formula & space group & case & theory & remark & result \\
\hline
diamond-cubic Ge & - & vacancy (Va_Ge), net spin 0 μB at charge 0 and 1 μB at charge -1 & DFT (r2SCAN) & the spin is unsure; depends on the cell's size; such energies were too low in their lab check & photon energy of vertical emission on electron capture at charge 0, if radiative 0.28 eV; E_abs for electron photoemission to the conduction band from q = -1 (vertical) 0.32 eV; vertical photoluminescence energy for hole capture at charge -1 0.13 eV; E_abs for hole photoemission to the valence band from q = 0 (vertical) 0.17 eV \\
elementary step Al(CH2CHCH2)Cl2* → Al(CH2CHCH2)Cl* + Cl* at the Al/Rh-terminated (110) surface of RhAl & - & - & harmonic transition-state theory on RPBE//rev-vdW-DF2 & - & log10(k_f/s⁻¹) at 200 °C 11.6; log10(k_f/s⁻¹) at 300 °C 11.9; log10(k_f/s⁻¹) at 400 °C 12.1; log10 k_b (s⁻¹ per site, unit coverages) at 300 °C 10.2; log10 of the reactive uptake coefficient per gas-surface collision at T = 300 °C 0.0 \\
production of OH⁻ plus InF2 by dissociative attachment of a free electron to vapor-phase InF2(OH) & - & - & ωB97M-V//ωB97X-D3(BJ) & not checked against measurements & thermodynamic threshold (T = 0 K) 1.69 eV \\
splitting of the germanium–hydrogen bond of Ge(SiH3)2(OH)–H (a cluster mimicking SiGe) by HF dissolved in water & - & 3 further explicit waters, etchant at 1 mol/L, an alternative to the lowest path found, direct path with no adduct & LC-ωPBE-D3(BJ)/SMD//B3LYP-D4 & this method missed its lab check; ωB97M-V's barriers for Ge and SiGe are far above those from measured etch rates & Gibbs free energy of activation ΔG‡ at 25 °C for the greatest climb from the reactants or any previously reached minimum 132.7 kJ mol⁻¹ \\
Th at the Ir(111)‖3C-SiC(111) coincidence interface, SiC being Si-terminated & - & one solute atom per 0.77 nm², matched at 4:3 surface cells, rotated by 30°, SiC strained by 1.9% and 1.9% & RPBE & not checked against measurements; an idealized interface, with no sites tried inside the SiC & segregation energy at the most stable site, relative to a substitutional site in bulk Ir (negative = favorable segregation) -1.65 eV \\
gas-phase reaction WO2I2 + NH3 → WO2I(NH2) + HI & - & - & ωB97M(2)//PBE0-D3(BJ) & not checked against measurements; the barrier from the reactants' complex may be much higher & single-step enthalpy of the transition state relative to separated reactants at 298 K 78.7 kJ mol⁻¹ \\
clean ruthenium (0001) surface & - & reaction MoO2Cl2 → MoO2Cl* + Cl* at a full inhibitor layer of acetic acid (bound by AcOH → C2H3O2* + ½ H2; 7.6 per nm²), 1.57 nm² cell & optB88-vdW//r2SCAN+rVV10 & not checked against measurements; the adsorbed precursor is ionized, so this holds only at about one per cell; the inhibitors move aside, over an unknown barrier & energy barrier with respect to the adsorbed state 1.61 eV \\
Mo & Im-3m, no. 229 & F_i at the pure edge dislocation, b = (1/2)⟨111⟩,, Burgers vector 1/2⟨111⟩, line along ⟨112⟩, glide plane (110), one defect per 7.7 Å of line & r2SCAN on PBEsol geometries & this method missed its lab check in other metals & binding energy to the dislocation (positive = attractive) 2.95 eV \\